DFT results

We ran HSE06 on r2SCAN+rVV10 geometries on a 6-layer stack of WS2 in AbA BcB CaC AbA BcB AbA stacking (sites lettered from the bottom, anions in capitals) (remark: not checked against measurements) and found that its valence band maximum relative to the vacuum above (at Γ) is -5.513 eV, its share of the valence band maximum on layer 1 from the bottom is 0.00 %, its share of the valence band maximum on layer 2 from the bottom is 4 %, its share of the valence band maximum on layer 3 from the bottom is 16 %, its share of the valence band maximum on layer 4 from the bottom is 35 % and its share of the valence band maximum on layer 5 from the bottom is 35 %.
When the dissociation of adsorbed CH<sub>3</sub>F into adsorbed CH<sub>3</sub> and F on Ni/Si-terminated NiSi(010) (b < a < c setting) is calculated with harmonic transition-state theory on r2SCAN+rVV10//rev-vdW-DF2 (remark: the same calculation in rev-vdW-DF2 missed its lab check on barriers; a structure isn't fully relaxed), the log10 of the forward rate constant in s⁻¹ (200 °C) is 8.0, the log10 of the forward rate constant in s⁻¹ (300 °C) is 8.8, the log10 of the forward rate constant in s⁻¹ (400 °C) is 9.4, the log10 of the backward rate constant in s⁻¹ (300 °C, per site at unit coverages) is -16.7 and the log10 of the reaction probability per collision from the gas (300 °C) is -3.1.
We ran DFT-r2SCAN on He trapped at a vacancy of Al in Ni<sub>2</sub>Al<sub>3</sub> (P-3m1) (minimum-energy Al position, He coordination: 5 Ni + 3 Al) and found that its Bader charge of He is -0.10 e and its Bader volume of He is 6.2 Å³.
When Pb<sub>Zr</sub> in monoclinic ZrO<sub>2</sub> (charge -1, spin 1/2, about C1 symmetry, nucleus: O with 3 Zr at 2.10 to 2.22 Å and 1 Pb at 2.43 Å, 2.43 Å from the atom with the most spin) is calculated with PBEsol on HSE06 geometries (remark: this charge is never the stable one), the isotropic ¹⁷O hyperfine coupling a is -29.9 MHz, the axial ¹⁷O hyperfine coupling b (A∥ = a + 2b) is -7.12 MHz, the quadrupole coupling eQVzz/h of ¹⁷O is -1.48 MHz and the net spin on the atom (in its Voronoi cell) is 0.054 electrons.
When an O atom (bonded to 2 Ga and 1 Zn; 3.42 Å from the defect) at an O vacancy holding one H (charge +1; as H on metal; the missing O was bonded to 2 In and 1 Ga; nearest metals Ga at 1.9 Å, In at 2.3 Å, In at 2.3 Å, Zn at 3.0 Å and In at 3.7 Å) in a-InGaZnO (In:Ga:Zn = 1:2:1) is calculated with HSE06 on r2SCAN geometries (remark: such values missed their lab check; a learned potential made the glass), the quadrupole coupling C_Q of ¹⁷O is 4.95 MHz.
We ran ωB97M-V/SMD//B3LYP-D4 on H<sub>3</sub>O⁺-assisted cleavage of the W–N bond in WO<sub>2</sub>(OH)-NHWO<sub>2</sub>OH (a model cluster for the oxidized tungsten nitride surface) by HF in water (1 M preassembled etchant plus 3 more explicit water molecules, initial binding of the incoming ligand at the metal, not the lowest channel identified) (remark: this method missed its lab check; the metal has fewer neighbors than in many solids, so may react far more easily than its film; the metal may hold too few waters; ωB97M-V's barriers on metals are below measured ones; forms with a further bridge, which can be much lower, were left out) and found that its Gibbs energy barrier at 25 °C (largest rise from the reactants or any minimum reached first) is 30.9 kJ/mol.
When the F<sub>C</sub>-C<sub>Si</sub> associate in 4H-SiC (4H polytype, charge -1, on the C site with 4 Si at 1.88 to 1.90 Å and the Si site with 4 C at 1.89 to 1.90 Å, atom: C with 3 C at 1.61 to 1.62 Å, part of the defect) is calculated with r2SCAN ΔSCF (remark: such values missed their lab check), the core-level C 1s binding-energy shift (relative to the mean over C's sites in the perfect crystal) is 0.77 eV, the initial-state part of the C 1s shift (relative to the mean over C's sites in the perfect crystal) is 1.38 eV and the final-state (screening) part of the C 1s shift (relative to the mean over C's sites in the perfect crystal) is -0.61 eV.
When a vanadium-on-Ga substitution in ordered Ga<sub>0.125</sub>Al<sub>0.875</sub>N (Cm) (chemically ordered alloy, elemental reservoirs (Δμ<sub>i</sub> = 0 for all species)) is calculated with r2SCAN with HSE06 band edges (remark: not checked against measurements), the formation energy with Fermi level in mid gap is 0.12 eV and the most stable charge with Fermi level in mid gap is 0.00 e.
When HCHO on Mo(110) with preadsorbed ethylbenzene (1.7 molecules/nm²) (1.75 nm² cell, PhEt: ethylbenzene) is calculated with optB88-vdW//rev-vdW-DF2 (remark: the same calculation in rev-vdW-DF2 missed its lab check on clean surfaces; the search may have missed a lower arrangement of the layer; the clean surface's cell may differ in width), the change in adsorption energy from the clean surface (positive if weaker) is 0.01 eV.
When diffusive transport of sulfur in the bulk of iridium is calculated with r2SCAN+rVV10 (remark: the same calculation in r2SCAN missed its lab check), the energy of the substitutional S above the most stable state of S there is 0.00 eV and the energy of the pair of substitutional S and a vacancy on Ir sites above the most stable state of S there is 0.90 eV.
We ran r2SCAN+rVV10//rev-vdW-DF2 on the reaction CH<sub>2</sub>NH<sub>2</sub>* → CHNH<sub>2</sub>* + H* on Al-terminated D023-ZrAl<sub>3</sub>(110) (remark: not checked against measurements) and found that its reaction energy (each species adsorbed separately) is 0.94 eV.
We ran HISS on interstitial H near the interface of amorphous La2O3 on amorphous SiO2 (3.5 Å into the amorphous SiO2 from interface 2, bonded to 1 O at charge +1, bonded to 1 Si at charge -1) (remark: one site in one model; not converged with the cell's size; its depth differs with its charge; the same calculation in HSE06 missed its lab check) and found that its transition level above valence band of amorphous La2O3 (+1/-1) is 3.65 eV.
We ran r2SCAN+rVV10 on r2SCAN geometries on an extra Ir atom in amorphous Ta2O5 (charge +3, mean over cells) (remark: not checked against measurements; a learned potential made the glass; may be too low, as a lower state was found) and found that its barrier to migrate 10 Å from its lowest site is 2.75 eV.
When a Si vacancy near the interface of HfO2/SiO2 on Si(001) (3.0 Å into the Si from interface 1, the upper (001) face of Si against SiO2, at a site bonded to 4 Si) is calculated with DFT-HSE06 (remark: one site in one model; this method missed its lab check), the isotropic Si-29 hyperfine coupling of the atom with the most spin (charge state +1) is -301.2 MHz.
When S<sub>i</sub> in IrO<sub>2</sub> (P4<sub>2</sub>/mnm) (ground-state configuration, S kicks out O and occupies its site, 1 O neighbours, host O off lattice sites, S supplied by H<sub>2</sub>S with H<sub>2</sub> evolved) is calculated with DFT-r2SCAN (remark: not checked against measurements), the solution energy (without zero-point energy) is 4.55 eV and the solution energy (with zero-point energy) is 4.51 eV.
We ran PBEsol on HSE06 geometries on the Zn<sub>Sn</sub>-N<sub>O</sub> associate in rutile SnO<sub>2</sub> (P4<sub>2</sub>/mnm) (charge -2, spin 1/2, about C2v symmetry, nucleus: O with 2 Sn at 1.98 to 2.00 Å and 1 Zn at 2.14 Å, 2.95 Å from the atom with the most spin, mean of 4 alike) (remark: the sign means little, as η is near 1) and found that its quadrupole coupling eQVzz/h of ¹⁷O is 5.74 MHz.
We ran LAK ΔSCF on r2SCAN geometries on a Ga atom (neighbours O at 1.86, 1.93, 1.94, 1.97 and 2.01 Å; nearest metal Ga at 3.13 Å) in amorphous In-Ga oxide (In:Ga = 3:1) (defect-free, quenched sample 5) (remark: not checked against measurements; a learned potential made the glass) and found that its core-level Ga 2p binding-energy shift (relative to its element's mean in the defect-free film) is -0.36 eV.
We ran HSE06-D3(BJ)//r2SCAN+rVV10 on the etch step *OH + *OH → *O + H2O(g) (H2O forming from OH and a neighbouring OH; once the site has reacted with 2 HCl) on bare monoclinic WO3(001) (1.08 nm² cell) (remark: not checked against measurements; the initial surface may have a lower form) and found that its reaction energy (to the separated products) is 1.00 eV.
When a near-interfacial V_Si center in a Si<sub>3</sub>N<sub>4</sub>-on-Si(111) stack (depth 7.0 Å in Si (interface 1), site coordinated by 4 Si) is calculated with TASK (remark: one site in one model; the same calculation in HSE06 missed its lab check), the transition level above valence band of Si (0/-1) is 0.72 eV.
We ran DFT-r2SCAN on the Ga<sub>As</sub>-Cu<sub>Ga</sub> associate in GaAs (global-minimum configuration found for each charge state) and found that its transition level above valence band (-1/-2) is 0.52 eV, its pressure coefficient of the transition level's height above the valence band (-1/-2) is 12 meV/GPa and its pressure coefficient of the transition level's depth below the conduction band (-1/-2) is 99 meV/GPa.
We ran DFT-r2SCAN on Si substituting for Ta in amorphous TaB<sub>2</sub> (arithmetic mean over sites) (remark: not checked against measurements; a learned potential made the glass; sites were chosen for an easy hop of the host's atom) and found that its binding energy to a neighbouring Ta vacancy (positive if they attract) is 0.18 eV and its barrier to hop into a neighbouring Ta vacancy is 0.58 eV.
We ran r2SCAN+rVV10 on a surface Ru atom (bonded to H and 9 Ru; level with the adsorbate-free surface's top heavy atom; one of 2 alike) beside intact adsorbed Ta(NtBu)(NEt2)3 on adsorbate-free Ru(0001) (coverage 0.63 × 10¹⁴ cm⁻²) and found that its bond length Ru-H is 2.01 Å, its shortest bond length Ru-Ru is 2.55 Å and its longest bond length Ru-Ru is 2.74 Å.
When a surface N atom (bonded to 3 Al, and to Si of the adsorbate; 0.2 Å above the adsorbate-free surface's top heavy atom; one of 2 alike) beside reacted Si2Cl6 (split into Cl4Si2 (on Al and N) and 2 × Cl (on Al)) on clean AlN(10-10) surface (coverage 1.08 × 10¹⁴ cm⁻²) is calculated with HSE06 ΔSCF on r2SCAN+rVV10 geometries (remark: its lab check passed, but had no case like this; other products may be lower), the core-level N 1s binding energy (from the vacuum level of the adsorbate-free surface, calibrated to one measured line) is 402.75 eV and the core-level N 1s binding-energy shift (relative to the substrate's own line) is 1.63 eV.
When the reaction Si2H6* → SiH3SiH2* + H* on Ni-terminated δ-Ni2Si(100) (axes b < a < c) precovered with 2.9 PF3 per nm² (1.05 nm² cell) is calculated with optB88-vdW//rev-vdW-DF2 (remark: the same calculation in rev-vdW-DF2 missed its lab check on clean surfaces' barriers; the layer rearranges into a higher form than its reference, and a lower one may exist; it may split as it lands), the activation barrier from the adsorbed reactant is 0.04 eV.